Task: estimate the r²SCAN result for a complex of Zn-site Al and Zn-site In (Al_Zn–In_Zn) in zinc monoselenide (charge state 0).
Answer: net atomic charge from Bader analysis for one Se atom 2.2 Å from the center of the defect -1.07 e, Se Bader charge averaged over 2 atoms located 3.1 Å from the center of the defect -0.82 e, Zn Bader charge averaged over 2 atoms located 3.4 Å from the center of the defect 0.80 e, Se Bader charge averaged over 2 atoms located 3.4 Å from the center of the defect -1.03 e, net atomic charge from Bader analysis for one Se atom 3.7 Å from the center of the defect -0.80 e and net atomic charge from Bader analysis for one Se atom 4.0 Å from the center of the defect -0.81 e

Task: estimate the LAK on r2SCAN geometries result for a Zn atom (bonded to 4 O at 1.88 to 2.12 Å) in amorphous gallium-zinc oxide (1:5 Ga:Zn) (quenched structure 3, no defects) (remark: such values missed their lab check; a learned potential made the glass).
Answer: ⁶⁷Zn NMR quadrupolar coupling parameter C_Q 25.7 MHz

Q: What does HSE06 (relaxed in HSE06) give for a single absorbed water molecule in amorphous Ga2O3 (as H2O or 2 OH) (at a site beside a void where it rests at charge 0 as two hydroxyls, with O bonded to Ga at 1.82 Å, Ga at 2.08 Å, and O bonded to Ga at 1.88 Å, Ga at 1.98 Å) (remark: a learned potential made the glass; not checked against measurements, and a related check on crystals missed; one site in one model)?
A: The energy of two hydroxyls relative to the intact molecule is -0.39 eV.

Q: What does HSE give for polar orthorhombic (Pca21) Hf0.5Zr0.5O2 with La on 6.25% of the cation sites and W on 3.12% of the cation sites (stress-free, one quasi-random Zr15Hf14La2WO64 cell) (remark: not checked against measurements)?
A: The polycrystalline bulk modulus in the Hill approximation is 157 GPa and the GH is 93 GPa.

Q: What does r2SCAN+rVV10//rev-vdW-DF2 give for the reaction IrCp(CO)2(g) + 11/4 O3(g) → Ir(s) + 3/4 CpH(g) + 5/4 CO2(g) + 2 CO(g) + 11/4 O2(g) + 1/4 H2O(g) (remark: this method missed its lab check, putting depositions too far uphill)?
A: The electronic contribution to the reaction energy is -9.30 eV, the ΔG at 200 °C with each gas at 1 bar is -11.59 eV, the ΔG at 300 °C with each gas at 1 bar is -12.05 eV and the ΔG at 400 °C with each gas at 1 bar is -12.51 eV.

Task: estimate the rev-vdW-DF2//r2SCAN+rVV10 result for the reaction Sn(CF3COO)4* + 4 H* (on O) → Sn vacancy holding 4 H + Sn(CF3COO)4(g) at a top Sn atom (originally bonded to 5 O) on clean SnO2(110) (rutile) (lateral cell area of 1.29 nm²) (remark: not checked against measurements; a state may be metastable; crowded by its periodic images; sensitive to the slab's thickness).
Answer: energy required for desorption of the etch product 3.22 eV

Task: estimate the LAK on r2SCAN geometries result for an In atom (bonded to 6 O; 3.77 Å from the defect) at an O vacancy (charge 0; the missing O was bonded to 2 Ga and 1 Zn; nearest metals Ga at 1.3 Å, Zn at 1.9 Å, Ga at 2.7 Å, Zn at 2.8 Å and In at 3.4 Å) in a-In–Ga–Zn–O with cation ratio In:Ga:Zn = 2:1:2 (remark: such values missed their lab check, which had only other elements; a learned potential made the glass; includes a lasting rearrangement of the glass).
Answer: C_Q(¹¹⁵In) -93 MHz

Task: estimate the ωB97M-V/SMD//B3LYP-D4 result for the conversion of H2O and Ti(OH)3(NHTiF3) to Ti(OH)3(NH2) and TiF3(OH) in an aqueous medium (1 M undissociated species in pure water, implicit solvent only) (remark: checked against only a few measurements).
Answer: G(products) − G(reactants) at 25 °C -84.0 kJ mol⁻¹ and electronic reaction energy ΔE -76.5 kJ mol⁻¹